1. tetragonal FeMn (space group P4/mmm, No. 123), (101) surface plane, d_slab = 15.8 Å: PET-OMat-S (machine-learned potential) E_surf 2.51 J/m2
2. Hg4ZnSeTe4 (space group R3m), (11-20) surface, 9.0 Å film: PBEsol E_surf 0.17 J/m2
3. monoclinic InAl4GaN6 (space group Pm, No. 6): TPSS calculated E_gap 1.98 eV
4. ScLaBiFeO6 (space group R3), neutral F interstitial, 30-atom cell, from the pure elements: r²SCAN+rVV10 (remark: not the ground state; doubtful: it includes the strain energy of another functional's geometry) defect formation energy -0.45 eV
5. orthorhombic TiGaSb (space group Fdd2, No. 43), (100) surface plane, d_slab = 7.9 Å: rev-vdW-DF2 work function φ 4.35 eV
6. monoclinic In2Ga4PAs5 (space group Pm, No. 6), Ti on the In site (Ti_In) (next to 2 As and 2 P), 1 out of 4: HSE06 (remark: doubtful) calculated largest energy gap near the Fermi level 0.951 eV
7. β-tin Si, (001) surface plane, d_slab = 9.8 Å: PBEsol (remark: doubtful) average DOS within approximately ±0.2 eV of the Fermi level 0.388 states/eV per atom
8. cubic AlAg3 (space group Pm-3m, No. 221): PBE+D3(BJ) average DOS within approximately ±0.4 eV of the Fermi level 0.315 states/eV per atom
9. tetragonal ordered AlP0.5As0.5 (space group P-4m2, No. 115), neutral P vacancy defect (Vac_P) (site 1 of 2), supercell size: 24 atoms: LDA (remark: doubtful) net spin magnetisation per cell 0.333 Bohr magnetons, max. atomic spin moment ms 0.025 Bohr magnetons
10. orthorhombic MgTa2O6 (space group Pmn2_1, No. 31), neutral interstitial Mg (Mg_i), 36-atom host supercell, chemical potentials taken from the elemental phases: SevenNet-0 (machine-learned potential) defect formation energy -1.01 eV
11. tetragonal SiS2 (space group I-42d), (110) surface, 11.4 Å film: PBE+D3 (remark: doubtful: it includes the strain energy of another functional's geometry) E_surf 0.71 J/m2
12. GeSb2Se4 (space group R3m): HSE06 calculated E_gap 0.34 eV
13. InS (space group P63/mmc), sheet, 2 layers: rev-vdW-DF2 electron affinity (EA) 5.01 eV
14. MnCo2Ni (space group Pmm2): PBE average DOS within approximately ±0.4 eV of the Fermi level 1.438 states/eV per atom, spin polarisation of the electronic states near the Fermi level 1.81 %, max. atomic spin moment ms 2.231 Bohr magnetons
15. HfPtSe3Te (space group Pm), sheet, 2 layers: r²SCAN+D3(BJ) average DOS within approximately ±0.2 eV of the Fermi level 0.151 states/eV per atom
16. rhombohedral NiCoO2 (space group R-3m, No. 166), Bi on the Co site (Bi_Co), 1 out of 7: LDA average DOS within approximately ±0.4 eV of the Fermi level 0.731 states/eV per atom, spin polarisation of the electronic states near the Fermi level -5.72 %, net spin magnetisation per cell 0.860 Bohr magnetons, max. atomic spin moment ms 0.180 Bohr magnetons
17. B2 CoTi, (110) surface plane, d_slab = 4.2 Å: PBE E_surf 1.78 J/m2
18. monoclinic Au3Ag (space group C2/m, No. 12), neutral O at an interstitial site (O_i), supercell size: 36 atoms: r²SCAN average DOS within approximately ±0.4 eV of the Fermi level 0.265 states/eV per atom
19. TaNb5N6 (space group P-62m), (10-10) surface, 13.3 Å film: RPBE (remark: doubtful: it includes the strain energy of another functional's geometry) E_surf 2.80 J/m2
20. CsTlClI (space group P4mm), (110) surface, 10.2 Å film: HSE06@PBE calculated direct band gap 3.414 eV
21. orthorhombic HfTi3CN (space group Amm2, No. 38), neutral antisite C on the N sublattice (C_N), 24-atom host supercell, chemical potentials taken from the elemental phases: PBEsol defect formation energy 2.30 eV
22. α-WSi2, (001) surface plane, d_slab = 7.8 Å: PBE (remark: doubtful: it includes the strain energy of another functional's geometry) E_surf 2.48 J/m2
23. D019 NbCo3, Ti on the Nb site (Ti_Nb), 1 out of 6: rVV10 (remark: doubtful: the average over energy may be far from the value at the Fermi level itself, and can even change the other way) average DOS within approximately ±0.4 eV of the Fermi level 1.213 states/eV per atom
24. trigonal Ge2As2Te5 (space group P-3m1, No. 164), Br on the Te site (Br_Te) (next to 6 Ge), 1 out of 20: rev-vdW-DF2 ΔE_sub -0.41 eV
25. Ga5N2P2As (space group R3m), (11-20) surface, 3.6 Å film: PBE electron affinity (EA) 3.44 eV
26. gamma-AlH3, (010) surface plane, d_slab = 3.7 Å: PBE ionization potential (IP) 6.19 eV
27. rutile VO2, (100) surface plane, d_slab = 4.6 Å: PBEsol work function φ 5.44 eV; vs measured: VO2 (P21/c): work function = 4.81 eV
28. orthorhombic ScVTa2O8 (space group Imm2, No. 44): RPBE (remark: doubtful: it includes the strain energy of another functional's geometry) E_form -2.69 eV atom⁻¹
29. monoclinic GeSi2O6 (space group C2, No. 5): PBE a-axis lattice constant 8.804 Å, b 5.005 Å, c-axis length 5.575 Å, density ρ 3.039 g/cm³, average nearest-neighbor distance ⟨dNN⟩ 1.645 Å, average bond length from Ge to its 4 closest atoms 1.753 Å
30. trigonal ZrV2N3 (space group P-3m1, No. 164): MACE-MPA-0 (machine-learned potential) E_form -1.21 eV atom⁻¹
31. orthorhombic GaAl2P3 (space group Imm2, No. 44), (100) surface plane, d_slab = 7.7 Å: HSE06@PBE ionization potential (IP) 6.12 eV
32. MoPt2-type VNi2, (010) surface plane, d_slab = 8.9 Å: PET-OMat-S (machine-learned potential) E_surf 2.81 J/m2